DFT results

V2N in P-31m, Al on N's site, the lowest of the inequivalent sites / RPBE on r²SCAN geometries (remark: not checked against measurements) / solution energy (against bulk Al and N2): 6.39 eV
polar orthorhombic (Pca21) Hf0.5Zr0.5O2, (111) film at +2% biaxial strain, one quasi-random Hf16Zr16O64 cell, uniform polarization reversal through the tetragonal structure / r²SCAN+rVV10 / mean travel of the anions relative to the cations: 0.530 Å / effective charge of an anion over its travel: -1.95 e
α-quartz SiO2(0001) with 9.7 geminal silanols per nm², etch step (*O)2SiF2 + CF2(g) → (*O)SiF2-CF2-*O (CF2 inserting into the Si-O back bond), 1.44 nm² cell / r²SCAN+rVV10 / length of the new Si-C bond in the product: 1.88 Å / length of the new O-C bond in the product: 1.38 Å
Ru substituting for Co at the Σ11 (113)[1-10] symmetric tilt grain boundary in fluorite CoSi2, one solute atom per 0.94 nm² / DFT (r2SCAN) (remark: not checked against measurements; the host has moments that may be an artifact; the fracture surfaces are metastable) / Rice-Wang change in the work of separation per solute atom (negative if embrittling) (solute at its most stable site on either fracture surface): 0.35 eV / change in the work of separation per area (solute at its most stable site on either fracture surface): 0.06 J/m² / free-surface segregation energy from a substitutional site in bulk CoSi2 (negative if bound) (solute at its most stable site on either fracture surface): -1.12 eV
TiF3(ads) → TiF2(ads) + F(ads) on Al-terminated γ-TiAl(110) / optB88-vdW//rev-vdW-DF2 (remark: the same calculation in rev-vdW-DF2 missed its lab check) / activation barrier from the adsorbed reactant: 0.72 eV
gaseous GeI2 / PBE0-D3(BJ) / Ge-I distance (centre to ligand): 2.554 Å / intrinsic atomic orbital charge on the central Ge: 0.28 e / Bader charge on the central Ge: 0.77 e
monolayer ZrSe2 on monolayer GaSe in parallel alignment, on sliding from AbbA BcA to AbbA CaB registry, sites lettered from the bottom, anions in capitals, strained to a common lattice / r²SCAN+rVV10 (remark: not checked against measurements; the shear stress is rough) / peak interlayer shear stress (out of AbbA BcA stacking): 353 MPa
GaInZnO4 in R3m, substitutional F impurity at the O site (FO), ordered model, (1 Ga + 3 Zn)-coordinated O site, charge +1, no free-carrier scattering, 1e20 defects/cm³, averaged over directions / HSE06 (partly with r²SCAN force constants) + T-matrix and Boltzmann transport (remark: the same calculation in r2SCAN missed its lab check on dopants that give free carriers; the defect's scattering is probably a little low; the real, disordered material conducts heat much less well; probably a little high, from the phonon mesh) / reduction of the lattice thermal conductivity at 300 K: 14 % / added thermal resistivity at 300 K: 6.2 m K/kW
amorphous Ga-Zn oxide (Ga:Zn = 1:5), O vacancy (charge +1; the missing O was bonded to 1 Ga and 2 Zn; nearest metals Ga at 1.7 Å, Zn at 1.9 Å, Zn at 2.0 Å, Ga at 3.1 Å and Zn at 3.2 Å) / DFT (r2SCAN) (remark: not checked against measurements; a learned potential made the glass; this form is never the stable one in HSE06) / standard deviation of the whole ESR pattern from In, Ga and H hyperfine splittings: 54.8 mT / standard deviation of the whole ESR pattern from In, Ga and H hyperfine splittings (without the nucleus that adds most): 0.4 mT / participation ratio of the spin (as a share of a cell of about 150 atoms): 0.061
(111)[1-10] symmetric tilt grain boundary in θ-CuAl2 / DFT-PBEsol (remark: not checked against measurements; a lower structure may exist; sensitive to the k-points) / grain boundary energy: 0.479 J/m²
4H-SiC, Ar interstitial defect (Ar_{i}), in the lowest form on its migration path / hybrid DFT (HSE06) (remark: not checked against measurements) / relaxation volume (charge 0): 19.5 Å³
interstitial O near the interface of amorphous HfO2 on amorphous In3GaZn2O8, 5.8 Å into the amorphous In3GaZn2O8 from interface 2, bonded to 1 O at charge +2, bonded to 1 Ga + 2 In + 1 Zn at charge -2 / hybrid DFT (HSE06) (remark: one site in one model; a metastable level; the glass itself may hold the carrier; the defect moves or rebonds away from this site; this method missed its lab check; includes rebonding) / mass-weighted displacement ΔQ between the charge states (0/-1): 13.3 amu^½ Å
vacant lattice site on the (10-10) surface of Ru in the hcp structure, in a larger cell of 165 sites, ideal cut, lowest-energy termination / RPBE (remark: not checked against measurements) / formation energy (against the bulk): 0.93 eV
beta-Si3N4 in P63/m, O interstitial defect (O_{i}), neutral, 1e20 defects/cm³ / HSE06 (partly with r²SCAN force constants) + T-matrix and Boltzmann transport (remark: the same calculation in r2SCAN missed its lab check; this method makes the pure crystal's conductivity far too high) / mean phonon-defect scattering rate from the force-constant change alone (2 THz): 0.11 ns⁻¹ / mean phonon-defect scattering rate from the force-constant change alone (3 THz): 2.3 ns⁻¹ / mean phonon-defect scattering rate from the force-constant change alone (4 THz): 2.0 ns⁻¹ / mean phonon-defect scattering rate from the force-constant change alone (6 THz): 16 ns⁻¹ / mean phonon-defect scattering rate from the force-constant change alone (8 THz): 44 ns⁻¹ / mean phonon-defect scattering rate from the force-constant change alone (12 THz): 60 ns⁻¹
gaseous Mo(CO)2(NO), name: dicarbonyl(nitrosyl)molybdenum / PBE0-D3(BJ)//ωB97X-D3(BJ) (remark: not checked against measurements; the double hybrid and the other functionals disagree) / vertical ionization energy: 7.21 eV / adiabatic electron affinity: 1.66 eV / anion vertical detachment energy: 2.04 eV
gaseous SnCl3(NHtBu), name: (tert-butylamido)trichlorotin / binary-encounter-Bethe (BEB) theory on Hartree-Fock orbitals with an ωB97M-V threshold (remark: not checked against measurements) / total electron-impact ionization cross section at 70 eV: 24.1 Å² / total electron-impact ionization cross section at 100 eV: 23.4 Å² / total electron-impact ionization cross section at 200 eV: 18.4 Å² / total electron-impact ionization cross section at 500 eV: 10.7 Å² / total electron-impact ionization cross section at 1000 eV: 6.44 Å²
HCl/m-HfO2(-111), hydroxylated (terminal OH: 2.3 nm⁻², bridging OH: 2.3 nm⁻², H2O: 2.3 nm⁻²), coverage 0.76 per nm², intact / rev-vdW-DF2//r²SCAN+rVV10 (remark: not checked against measurements; at best metastable, as a reacted form is lower in r2SCAN+rVV10) / adsorption energy (negative if bound): -0.40 eV
clean (111) facet of Cu, reaction Hf(NMe2)4 → C8H23HfN4* + H* (by C-H scission; Hf(NMe2)4 = tetrakis(dimethylamido)hafnium) at a full inhibitor layer of hexafluoroacetylacetone (enol) (bound by Hhfac → C5HO2F6* + ½ H2; 2.7 per nm²), less one molecule per cell,, 1.48 nm² cell, gas at 10 Pa / transition-state theory on rev-vdW-DF2//r²SCAN+rVV10 (remark: not checked against measurements; a product has no bond to the surface, and might desorb; an unconfirmed saddle; assumes that the H is carried off; the inhibitors move aside, over an unknown barrier; with estimated vibrations) / log10 of the net rate per site in s⁻¹, ignoring competing reactions (150 °C): -1.9 / log10 of the net rate per site in s⁻¹, ignoring competing reactions (250 °C): -2.6 / log10 of the net rate per site in s⁻¹, ignoring competing reactions (350 °C): -3.0
gaseous SiH3(NEtMe), name: (ethylmethylamino)silane / ωB97X-D3(BJ) / Hirshfeld charge on the Si atom: 0.33 e / Hirshfeld charge on each lone H on the central Si: -0.10 e / Hirshfeld charge on the ethylmethylamido ligand: -0.08 e
alpha-Al2O3, substitutional C impurity at the O site (CO) / r²SCAN with HSE06 band edges (remark: such peaks were too low in GaN) / emission peak if radiative (electron capture at charge 0): 2.84 eV
gas-phase dissociation Mo(EtCp)(CO)2(NO)⁻ → Mo(CO)2(NO) + EtCp⁻ / ωB97M-V//ωB97X-D3(BJ) (remark: not checked against measurements; the double hybrid and the other functionals disagree) / dissociation energy at 0 K: 4.29 eV
gaseous PbMe⁻, anion of: methyllead / ωB97M-V//ωB97X-D3(BJ) / ground-state spin multiplicity: 3
gas-phase dissociative electron attachment e⁻ + Ta(O)Me → TaO⁻ + CH3 / CCSD(T)//ωB97X-D3(BJ) (remark: not checked against measurements) / thermochemical threshold energy at 0 K: 1.63 eV
Mo(PhEt)2 adsorbed on Mo(110) precovered with 9.1 H per nm², 1.75 nm² cell, PhEt: ethylbenzene / optB88-vdW//rev-vdW-DF2 (remark: the same calculation in rev-vdW-DF2 missed its lab check on clean surfaces) / adsorption energy (negative if bound): -1.82 eV / change in adsorption energy from the clean surface (positive if weaker): 0.28 eV
dissociative (e,2e) ionization of gas-phase AlH2(OH) to OH⁺ and neutral AlH2 / r²SCAN-D4//ωB97X-D3(BJ) (remark: not checked against measurements) / thermochemical threshold energy at 0 K: 18.33 eV
wurtzite GaN in P63mc, substitutional Ru impurity at the Ga site (RuGa), in its lowest form at each charge / DFT (r2SCAN) (remark: not checked against measurements) / lowest principal value of the elastic dipole (positive if it expands the crystal) (charge 0): 0.9 eV / middle principal value of the elastic dipole (positive if it expands the crystal) (charge 0): 3.2 eV / highest principal value of the elastic dipole (positive if it expands the crystal) (charge 0): 9.2 eV
substrate-free Hf0.5Zr0.5O2 film 10 cation layers thick, cut parallel to the (011) plane of the monoclinic P21/c crystal, Hf and Zr in alternate planes, bare / r²SCAN+rVV10 (remark: not checked against measurements; the k-mesh can miss a band edge) / electron affinity (from the bulk band edge, mean of both faces): 2.05 eV
AlRu in Pm-3m, [011]-oriented step edge on the aluminum-terminated (100) face, unreconstructed, one layer high, from the vicinal (3 -1 1) surface with terraces 6.3 Å wide, third lowest-energy edge termination in PBEsol at midway chemical potentials, whose least coordinated atom is Al with 7 neighbours, with 1 fewer Al atom per period than the crystal and its terraces would have, for the Ru atom with 8 neighbours within 3.09 Å / DFT-PBEsol / outward displacement from the bulk site (normal to the vicinal surface): -0.11 Å / mean change in its bond lengths from the bulk: -2.1 % / centre of its occupied d states (relative to the Fermi level): -1.68 eV
Al(Me-amd)(C2H5)* → Al(Me-amd)* + C2H5* on the Al/Rh-terminated RhAl(110) surface, Me-amd: N,N'-dimethylacetamidinate / optB88-vdW//rev-vdW-DF2 (remark: the same calculation in rev-vdW-DF2 missed its lab check) / activation barrier from the adsorbed reactant: 0.77 eV
C2H6 adsorbed on Si0.5Ge0.5(100)-(2×1), with one Cl on each dimer atom, coverage 0.82 per nm², intact / r²SCAN+rVV10 (remark: not checked against measurements; one random arrangement of the alloy) / adsorption energy (negative if bound): -0.16 eV
gaseous W(PF3)⁻, doublet, anion of: (trifluorophosphine)tungsten / PBE0-D3(BJ)//ωB97X-D3(BJ) (remark: a ground state's spin is unsure) / electronic energy of the quartet relative to the doublet: -0.03 eV
strontium-doped Hf0.5Zr0.5O2 in the polar Pca2_1 phase, Sr on 6.25% of cation sites with compensating V_O on 3.12% of O sites, (001) film at 0% biaxial strain, one quasi-random Hf15Zr15Sr2O62 cell / DFT (LDA) (remark: not checked against measurements) / lattice constant a: 5.219 Å / lattice constant b: 5.002 Å / lattice constant c: 5.063 Å